[DFT-PBEsol] InAl3O6 [R3], neutral Li_i, 40-atom supercell, elemental reference states (remark: doubtful: it includes the strain energy of another functional's geometry): defect formation energy = 0.7 eV
[optB86b-vdW] GeSi5N8 [R-3m], neutral Ge_Si (4-fold site), 28-atom supercell, elemental reference states (remark: doubtful: it includes the strain energy of another functional's geometry): defect formation energy = 2.3 eV
[DFT-PBE] MgZnO2 [P3m1], neutral Zn vacancy, under +2% of biaxial strain in the (0001) plane, 36-atom cell, from the pure elements (remark: doubtful: it includes the strain energy of another functional's geometry): defect formation energy = 5.9 eV
[SevenNet-0 (machine-learned potential)] CaMgHf2P4 [P4/mmm], neutral Ca_i, 32-atom supercell, elemental reference states: defect formation energy = 1.3 eV
[DFT (r2SCAN)] Cr2Tl [I4/mmm], neutral Tl_Cr, Tl-rich limit, 27-atom supercell: defect formation energy = 3.6 eV
[DFT-PBE] TaNb3O8 [Cmmm], neutral v_O (site 2 of 3), 24-atom supercell, elemental reference states (remark: doubtful: it includes the strain energy of another functional's geometry): defect formation energy = 5.5 eV
[optB88-vdW] ZrNi5 [F-43m], neutral Zr vacancy, 24-atom cell, Zr-rich (remark: doubtful: it includes the strain energy of another functional's geometry): defect formation energy = 5.6 eV
[DFT-PBEsol] HfZrGe2O8 [I-4], neutral v_O (site 1 of 2), 24-atom supercell, elemental reference states: defect formation energy = 4.1 eV